Calculated properties

According to r2SCAN+D4, with independent particles, the Zn-Al compound ZnAl2 (P-3m1) (gap: HSE06, wavelength: 365, period: 100, width: 30, height: 300) has a real part of the film's complex refractive index at 365 nm of 0.69 and an optical constant k of the film at 365 nm of 4.57. At the r2SCAN, with independent particles level, the V-Cu compound V2Cu (P2_1/m) (gap: HSE06, wavelength: 365, period: 100, width: 30, height: 150) shows a real part of the film's complex refractive index at 365 nm of 2.82 and an optical constant k of the film at 365 nm of 3.49. At the r2SCAN with the gap of VASP's r2SCAN, with independent particles level, pyrochlore Tl2Ru2O7 (gap: own, wavelength: 365, period: 100, width: 30, height: 150) shows a real part of the film's complex refractive index at 365 nm of 2.45 and an optical constant k of the film at 365 nm of 1.79. According to r2SCAN+D4, with independent particles, tellurantimony (antimony(III) telluride) (gap: own, wavelength: 365, period: 100, width: 30, height: 150) has a real part of the film's complex refractive index at 365 nm of 1.12 and an optical constant k of the film at 365 nm of 3.88. According to r2SCAN+U with the gap of VASP's G0W0@r2SCAN, with independent particles, In2V2O7 (C2/m) (gap: G0W0, wavelength: 365, period: 100, width: 30, height: 150) has a real part of the film's complex refractive index at 365 nm of 2.05 and an optical constant k of the film at 365 nm of 0.17. According to r2SCAN+U, with independent particles, YCr2AsO8 (Cm) (gap: own, wavelength: 365, period: 100, width: 30, height: 150) has a real part of the film's complex refractive index at 365 nm of 2.60 and an optical constant k of the film at 365 nm of 0.48. According to r2SCAN, with independent particles, scandium osmium boride (Sc2Os5B4) (Pbam) (gap: HSE06, wavelength: 365, period: 100, width: 30, height: 200) has a real part of the film's complex refractive index at 365 nm of 4.19 and an optical constant k of the film at 365 nm of 3.00. At the r2SCAN+U+rVV10 with the gap of HSE06, with independent particles level, V3Si2O8 (P2_1/c) (gap: HSE06, wavelength: 365, period: 100, width: 30, height: 150) shows a real part of the film's complex refractive index at 365 nm of 1.87 and an optical constant k of the film at 365 nm of 0.11.